First-principles data

At the r²SCAN level, orthorhombic Ga2 Si1 Sr3 [Pnma] shows a minimum gallium–silicon bond distance d_min of 2.54 Å, a minimum strontium–silicon bond distance d_min of 3.17 Å and a minimum strontium–gallium bond distance d_min of 3.28 Å.
According to r²SCAN, cubic SrSnO3 has a compression modulus of 167 GPa.
At the r²SCAN level, rhombohedral B12 Br1 Cs3 H12 [R-3m] shows a convex hull distance ΔE_hull of 0.0 meV atom⁻¹, a cohesion energy of 4.32 eV per atom and a volumetric mass density of 2.74 g/cc.
According to r²SCAN, hexagonal Fe2 Gd2 I1 [P63/mmc] has a Bader partial charge averaged over Gd sites of 1.39 e, a Bader partial charge averaged over Fe sites of -0.98 e and a Bader partial charge averaged over I sites of -0.83 e.